Calculated properties

Compound; System; Theory; Vibrational frequency of H in the fixed host (lower of two modes across the path) [cm⁻¹]; Vibrational frequency of H in the fixed host (higher of two modes across the path) [cm⁻¹]
saddle point for H migration into the Al-terminated (100) surface of NiAl; the most weakly bound atom of an adsorbed layer of 10.6 H atoms/nm² (7 per cell), with the others left on the surface, between its most stable site up to 2.15 Å deep and that 2.15 to 4.3 Å deep; rev-vdW-DF2; 1471; 1520